Formula, Symmetry, Case, Method, Remark, Result
amorphous In-Zn mixed oxide with a molar In-to-Zn ratio of 1:3, -, "Zn atom (bonded to 4 O; 3.39 Å from the defect) at an O vacancy (charge 0; the missing O was bonded to 4 Zn; nearest metals Zn at 1.2 Å, Zn at 1.5 Å, Zn at 2.6 Å, Zn at 3.0 Å and Zn at 3.0 Å)", LAK on r2SCAN geometries, such values missed their lab check; a learned potential made the glass; it may ionize in a larger cell; includes a lasting rearrangement of the glass, zinc-67 quadrupolar coupling C_Q 15.0 MHz
reaction Cu(P(CH3)3)(acac)* → Cu(P(CH3)3)* + acac* on Al-terminated θ-CuAl2(001) precovered with 10.9 Al per nm², -, "1.83 nm² cell, acac: acetylacetonate", harmonic transition-state theory on optB88-vdW//rev-vdW-DF2, "the same calculation in rev-vdW-DF2 missed its lab check on clean surfaces' barriers; the surface itself rearranges; the layer rearranges into a higher form than its reference, and a lower one may exist; the saddle has no imaginary mode on a rigid slab; an earlier saddle may be higher", base-10 logarithm of the per-site reverse rate constant in s⁻¹ at 300 °C and unit coverages 0.6
an O vacancy in amorphous In-Sc oxide (In:Sc = 5:1), -, mean over sites, DFT-HSE06, a learned potential made the glass; not checked against measurements; the RPA puts such levels lower in energy; leaves out sites that trap nothing; at some sites another trap is over 1 eV lower, "(2+/0) transition level below the conduction band -0.42 eV; energy of the conduction band minimum relative to the (+2/0) transition level, after any downhill hop at each charge -0.57 eV; +2/0 transition level below the conduction band, with both charges kept at one site -0.13 eV"
(100)-oriented Si slab with a 2×1 reconstruction and every dimer atom singly terminated by Br, -, "one impact of a neutral 35 eV Ar atom, perpendicular impact 0.1 Å from the topmost atom (Br), trajectory 0.10 Å from Br at +2.1 Å relative to the top and 0.70 Å from Si at the top, substrate T = 0 K, at the time of greatest force on the projectile", r2SCAN+rVV10 on r2SCAN geometries, "not checked against measurements; one trajectory, not a mean", "relative potential energy (reference: substrate at rest, projectile far from the surface) 24.41 eV"
"near-interface Si dangling bond backed by three O, SiO2 on Si0.5Ge0.5(001) strained to Si", -, "3.6 Å into the amorphous SiO2 from interface 2, total charge 0, reaction: Si-H + NH3 → Si-NH2 + H2", r2SCAN+rVV10, one path at one site in one model; the products have a lower arrangement; not checked against measurements, reverse energy barrier 1.67 eV
the gas-phase dissociative electron attachment e⁻ + SiCl2(py) → SiCl2⁻ + pyridine, -, py: pyridine, CCSD(T)//ωB97X-D3(BJ), not checked against measurements, 0 K thermochemical limit for the reaction -0.12 eV
the reaction Ir(CH2CHCH2)3* → Ir(CH2CHCH2)2(CH2CCH2)* + H* on Ir(211) precovered with 7.7 CO per nm², -, 1.82 nm² cell, harmonic transition-state theory on rev-vdW-DF2, "this method missed its lab check on clean surfaces' barriers; may be too fast, as any rise to the separated fragments isn't counted", log₁₀ of the forward rate constant k_f (s⁻¹) at 200 °C 4.8; log₁₀ of the forward rate constant k_f (s⁻¹) at 300 °C 6.3; log₁₀ of the forward rate constant k_f (s⁻¹) at 400 °C 7.3
monoclinic HfO2, -, "complex formed by a vacancy on the oxygen sublattice and a barium substitutional on hafnium, O sublattice position coordinated by 3 Hf atoms, mean separation 2.08 Å, total spin magnetization 1 μB (charge state +1), 0 μB (charge state 0)", DD-r2SCAN, one charge is never the lowest (negative U); from an extrapolated curve; such values missed their lab check, "lattice relaxation energy in charge state +1, starting from the relaxed structure of charge state 0 1.21 eV; S (q = +1, from the q = 0 geometry) 34"
"ZnEt2 adsorbed on bare Ge(111), with adatoms and rest atoms (2×2)", -, molecularly adsorbed at 0.60 per nm², r2SCAN+rVV10, "at best metastable, as a reacted form is lower in r2SCAN+rVV10", net QTAIM charge of the adsorbate -0.11 e; E_vac(after adsorption) − E_vac(before adsorption) 0.09 eV
encounter complex for gas-phase conversion of ReCl5 and Al(CH3)3 into Re(CH3)Cl4 and Al(CH3)2Cl by ligand exchange, -, triplet spin state, ωB97X-D3(BJ), -, r_Re–Cl (bond cleaved in the reaction) 2.35 Å; Mayer bond order of the Re–Cl bond broken in the reaction 0.82; r_Al–C (bond cleaved in the reaction) 1.97 Å; Mayer bond order of the Al–C bond broken in the reaction 1.03; r_Re–C (bond formed during the reaction) 3.99 Å; Mayer bond order (MBO) of the Re–C bond created during the reaction 0.00
"Al,Nb-codoped polar orthorhombic HfO2 (Pca2₁) with 6.25% Al and 6.25% Nb on the cation sites", -, "epitaxially strained to the (001) plane of the polar phase at +2% biaxial strain, in its own lowest-energy orientation, single Hf28Al2Nb2O64 SQS", r2SCAN+rVV10, -, effective CN of O 3.2; average bond length l_av of O 2.106 Å
cubic Co, "Fm-3m, cubic", "sulfur interstitial defect, ferromagnetic host, exposed to H2S and H2 at 1 bar each, provided no compound precipitates", PBEsol on rescaled RPBE geometries, not checked against measurements, log10 of the equilibrium concentration of dissolved S in atoms per host atom at 100 °C -24.9; log10 of the equilibrium concentration of dissolved S in atoms per host atom at 400 °C -15.1; log10 of the equilibrium concentration of dissolved S in atoms per host atom at 800 °C -10.5